{"formula": "Ni3PtFe", "sg": "Cm", "xc": "DFT-PBEsol", "average DOS within approximately ±0.4 eV of the Fermi level [states/eV per atom]": 1.264, "DOS spin polarization near E_F [%]": -54.63, "maximum site-projected spin moment [μ_B]": 2.682}
{"formula": "Zn2CoMn", "sg": "Pmmm", "xc": "DFT-r2SCAN", "average DOS within approximately ±0.4 eV of the Fermi level [states/eV per atom]": 0.462, "DOS spin polarization near E_F [%]": -41.65, "maximum site-projected spin moment [μ_B]": 3.418}
{"formula": "GaRhSb", "sg": "F-43m", "case": "neutral rhodium-on-antimony antisite, 24-atom cell", "xc": "OFR2", "average DOS within approximately ±0.4 eV of the Fermi level [states/eV per atom]": 0.474}
{"formula": "NbCo2Al3", "sg": "P4/mmm", "case": "Zn substituting for Al (8-fold site), 1 in 12", "xc": "HISS", "average DOS within approximately ±0.4 eV of the Fermi level [states/eV per atom]": 0.227}
{"formula": "Cu3Au2Pd3", "sg": "Pmmm", "xc": "DFT-HSE06", "average DOS within approximately ±0.4 eV of the Fermi level [states/eV per atom]": 0.297}
{"formula": "Al2IrRu3Ti2", "sg": "P4/mmm", "case": "neutral ruthenium-on-titanium antisite, 32-atom cell", "xc": "MS1", "average DOS within approximately ±0.4 eV of the Fermi level [states/eV per atom]": 0.353}
{"formula": "La5Mg6Sr", "sg": "Immm", "xc": "DFT-HSE06", "average DOS within approximately ±0.4 eV of the Fermi level [states/eV per atom]": 0.872}
{"formula": "W2Ti2N3", "sg": "I4/mmm", "case": "phosphorus replacing nitrogen (next to 4 Ti and 2 W), 1 in 15", "xc": "DFT-HSE06", "average DOS within approximately ±0.4 eV of the Fermi level [states/eV per atom]": 0.284}
{"formula": "ordered RhAs0.5Sb0.5", "sg": "P21/c", "xc": "r2SCAN+SOC", "average DOS within approximately ±0.4 eV of the Fermi level [states/eV per atom]": 0.449}
{"formula": "Al4NiCu3Rh4", "sg": "Amm2", "xc": "vdW-DF", "average DOS within approximately ±0.4 eV of the Fermi level [states/eV per atom]": 0.501}
{"formula": "Zn3Au6Sr2", "sg": "R-3c", "case": "neutral oxygen interstitial defect, 44-atom cell", "xc": "vdW-DF-C09", "average DOS within approximately ±0.4 eV of the Fermi level [states/eV per atom]": 0.329}
{"formula": "PtHf4Se6Te4", "sg": "P3m1", "case": "neutral platinum-on-selenium antisite (site 4 of 6), 45-atom cell", "xc": "rVV10", "average DOS within approximately ±0.4 eV of the Fermi level [states/eV per atom]": 0.220}
{"formula": "Sn4Se4S", "sg": "Cm", "xc": "MS-B86bl", "average DOS within approximately ±0.4 eV of the Fermi level [states/eV per atom]": 0.423}
{"formula": "MoTa8", "sg": "I4/mmm", "case": "neutral hydrogen interstitial defect, 27-atom cell", "xc": "DFT-PBEsol", "average DOS within approximately ±0.4 eV of the Fermi level [states/eV per atom]": 1.075}
{"formula": "Al2Cu3Au", "sg": "C2/c", "xc": "r2SCAN+D3(BJ)-ATM", "average DOS within approximately ±0.4 eV of the Fermi level [states/eV per atom]": 0.205}
{"formula": "Cs2Ag2CrTe4", "sg": "C2/m", "xc": "r2SCAN+rVV10", "average DOS within approximately ±0.4 eV of the Fermi level [states/eV per atom]": 0.375, "DOS spin polarization near E_F [%]": 13.89, "maximum site-projected spin moment [μ_B]": 3.366}